Simulation summary

| Compound | Space group | System | Functional | Result |
|---|---|---|---|---|
| Mn4CrSe5 | C2221 | - | r2SCAN | current spin polarization along the optimal direction 0.0 %; maximum altermagnetic splitting ΔE<sub>max</sub> 0.00 eV; avg. altermagnetic splitting ΔE<sub>avg</sub> 0.000 eV; E(lowest non-altermagnetic order) − E(lowest altermagnetic order) -30.0 meV per magnetic atom |
| Rb<sub>3</sub>Cu<sub>4</sub>Se<sub>8</sub> | No. 83 | - | r2SCAN | density ρ 4.24 g/cm³; energy relative to competing phases 104 meV atom⁻¹; DOS at E<sub>F</sub> 0.52 per eV per atom |
| LaPtAs | No. 194 | - | r2SCAN | heat of formation -1.47 eV atom⁻¹ |
| NaFeF<sub>3</sub> | No. 62 | - | a study of an altermagnet's splitting in HSE06 (with r²SCAN+U's k-mesh correction) | mean AM spin splitting at the HSE06 level 0.002 eV |
| ThHfO<sub>4</sub> | No. 141 | - | r2SCAN | net magnetic moment μ 0.00 μB per atom |
| KBrF2 | R-3m | - | PBE | density ρ 2.56 g/cm³; cohesion energy 2.92 eV atom⁻¹ |
| HfNbB4 | P6/mmm | - | r2SCAN | density ρ 9.13 g/cm³; cohesion energy 7.17 eV atom⁻¹; DOS at E<sub>F</sub> 0.22 per eV per atom |
| NaVBr<sub>3</sub> | No. 155 | - | r²SCAN+rVV10 | calculated E<sub>g</sub> 2.19 eV |
| Na<sub>2</sub>HgO<sub>2</sub> | No. 139 | - | r2SCAN | calculated smallest direct band-gap energy E<sub>g</sub>,dir 2.18 eV |
| RbKMnCl<sub>5</sub> | No. 47 | double counting: following, kelvin: 600 | PBEsol+DMFT at 600 K, paramagnetic | DMFT band gap in the paramagnetic phase 0.2 eV; largest long-time local moment (z component, paramagnetic DMFT) 4.1 Bohr magnetons; largest instantaneous local magnetic moment along one axis from DMFT 4.15 Bohr magnetons |
| Nd3HgN | Pm-3m | - | PBE | volume per atom 25.2 A^3/atom |
| ordered ThSe<sub>1.5</sub>S<sub>0.5</sub> | No. 4 | - | HSE06 | calculated E<sub>g</sub> 2.40 eV |